First-principles data

Within PBEsol, InAl2N3 (space group Cc) is found to have an enthalpy of formation of -0.94 eV/atom. Within HSE06, a Ti4VGe3(101) slab (space group I4/mcm) (11.1 Å thin film) is found to have a calculated Eg of 0.00 eV. Ga substituting for V in NbVO5 (space group Pnma) (1 in 4) was studied in BEEF-vdW (remark: doubtful: the moment doesn't fit the electron count, so bands are partly filled on this k-mesh), where its calculated max. energy gap near EF equals 2.035 eV and its calculated electronic gap between occupied and empty levels equals 0.000 eV. Mn incorporated on the Al sublattice (site 1 of 2) in D022 vanadium trialuminide (with 6.67% manganese) was studied in r2SCAN, where its lattice parameter a equals 3.762 Å, its c-axis lattice parameter equals 8.199 Å, its mean dopant-site bond length (CN = 12) equals 2.736 Å and its ΔV/V (per-atom volumes) equals 0.457 %. Zr incorporated on the Ta sublattice in TaFe4Zn (space group F-43m) (substituted fraction x = 1/4) was studied in PET-OMat-S (machine-learned potential), where its substitutional energy equals -0.39 eV. MoGeO4 (space group I4_1md) was studied in PBEsol, where its minimum optical phonon frequency ω_min at the Γ point (imaginary modes negative) equals 152.7 cm-1. Co incorporated on the Ru sublattice (site 2 of 2) in RuCu3O6 (space group R-3) (substituted fraction x = 1/4) was studied in r2SCAN, where its D(E) averaged from about 0.4 eV below to about 0.4 eV above EF equals 0.437 states/eV per atom, its spin polarisation of the electronic states near the Fermi level equals -19.10 %, its M_tot per cell equals 2.97 μ_B and its largest atomic spin magnetic moment equals 1.288 μ_B. a NiCu5(010) slab (space group Amm2) (5.0 Å thin film) was studied in r2SCAN+rVV10, where its work function φ equals 4.41 eV. Within LDA, I incorporated on the S sublattice (next to 2 Cu and 2 Zr) in a sheet of Cu2ZrS3 (substituted fraction x = 1/18) is found to have a calculated max. energy gap near EF of 0.527 eV and a calculated electronic gap between occupied and empty levels of 0.000 eV. Within PET-OMAD-S (machine-learned potential), Rb2CdSn (space group Cmcm) is found to have a Hill-averaged shear modulus GH of 6.07 GPa, a Young's modulus (Voigt–Reuss–Hill average) of 15.71 GPa, a Hill-averaged Poisson ratio of 0.294, a polycrystalline longitudinal sound velocity of 2.238 km/s, an aggregate shear-wave velocity VS of 1.209 km/s and a Debye temperature from elastic constants of 117.3 K. a Ru3Ir(100) slab (space group Pmmn) (8.5 Å thin film) was studied in MACE-MPA-0 (machine-learned potential), where its surface energy per unit area equals 2.63 J m-2. Neutral S on the Br site in a sheet of ZrSHBr (48-atom host supercell, chemical potentials taken from the elemental phases) was studied in PET-OMat-S (machine-learned potential), where its formation enthalpy equals 0.60 eV. Within HSE06, Cd8S6TeSe (space group Pm) is found to have a strong-absorption onset (α = 10 μm⁻¹) of 3.422 eV, a reflectivity R(λ = 589 nm) of 17.64 %, an index of refraction at 589 nm of 2.444, an optical extinction coefficient at a wavelength of 589 nm of 0.092, an index of refraction at 193 nm of 2.605 and an optical extinction coefficient at a wavelength of 193 nm of 1.520. a Na4GaI5(100) slab (space group C2/m) (19.7 Å thin film) was studied in LDA, where its calculated Eg equals 2.78 eV. The (111) surface of Co6BSn2 (space group Fm-3m) (8.6 Å film) was studied in r2SCAN, where its ⟨dNN⟩ equals 2.102 Å, its z_max − z_min of the slab's atomic positions equals 6.994 Å and its separation of the closest pair of atoms equals 1.942 Å. polonium dioxide (space group Fm-3m) was studied in r2SCAN, where its lattice parameter a equals 5.453 Å. Experimentally, it has a = 5.626 Å (cubic). a W4Mo3(110) slab (space group C2/m) (8.6 Å thin film) was studied in PET-OMAD-S (machine-learned potential), where its surface energy per unit area equals 3.56 J m-2. A neutral Si vacancy defect (site 2 of 3) in Mn3Fe8Si5 (space group Pm-3m) (32 atoms per supercell) was studied in r2SCAN+rVV10 (remark: doubtful), where its D(E) averaged from about 0.4 eV below to about 0.4 eV above EF equals 0.517 states/eV per atom, its spin polarisation of the electronic states near the Fermi level equals 73.99 %, its M_tot per cell equals 14.02 μ_B and its largest atomic spin magnetic moment equals 2.746 μ_B. Within HISS, neutral W on the Sn site (site 2 of 2) in WPd12Sn3 (space group P4/mmm) (32 atoms per supercell) is found to have a D(E) averaged from about 0.4 eV below to about 0.4 eV above EF of 0.515 states/eV per atom. Within PBEsol, a lanthanum niobate(010) slab (space group P2/c) (11.3 Å thin film) is found to have a valence band maximum below the vacuum level of 6.79 eV. Within LDA, Ti6PdSn (space group Pm-3) is found to have a D(E) averaged from about 0.4 eV below to about 0.4 eV above EF of 1.273 states/eV per atom. Within PET-OMat-S (machine-learned potential), the (100) surface of Zr4PtGa (space group I422) (10.0 Å film) is found to have a surface energy per unit area of 1.69 J m-2. HfTa5C6 (space group C2/m) was studied in r2SCAN+SOC, where its D(E) averaged from about 0.4 eV below to about 0.4 eV above EF equals 0.267 states/eV per atom. Within MACE-MPA-0 (machine-learned potential), a neutral O vacancy (next to 1 Ta) in Ba2TaO4 (space group I4/mmm) (35-atom cell, from the pure elements) is found to have a formation enthalpy of 6.34 eV. Neutral Se on the S site (site 7 of 7) in TaSn3S7Se (space group P3m1) (36-atom host supercell, chemical potentials taken from the elemental phases) was studied in rVV10, where its formation enthalpy equals 0.38 eV. Within LDA, a VAu3(100) slab (space group P4/nmm) (7.8 Å thin film) is found to have a D(E) averaged from about 0.2 eV below to about 0.2 eV above EF of 0.562 states/eV per atom. a MgYGe(001) slab (space group I4/mmm) (22.7 Å thin film) was studied in PBEsol, where its surface energy per unit area equals 0.97 J m-2. P incorporated on the Sb sublattice in SnSbTe3 (space group P2_1/m) (substituted fraction x = 1/8) was studied in r2SCAN+rVV10, where its D(E) averaged from about 0.4 eV below to about 0.4 eV above EF equals 0.386 states/eV per atom. Within r2SCAN, a neutral Sc vacancy defect in CaSc2Cu9 (space group C2/m) (36 atoms per supercell) is found to have an average displacement of first-nearest-neighbor atoms away from the defect site of -0.018 Å and a largest displacement magnitude among host-lattice atoms of 0.285 Å. NaO (space group P63/mmc) was studied in r2SCAN (remark: doubtful), where its harmonic mean of the directional hole effective masses equals 2.197 mₑ. The (001) surface of Nb2Ni7 (space group C2/m) (17.6 Å film) was studied in PBEsol, where its D(E) averaged from about 0.2 eV below to about 0.2 eV above EF equals 0.883 states/eV per atom. Within evGW0@r2SCAN, Mg6SeSTe4 (space group Cm) is found to have a calculated Eg of 3.76 eV.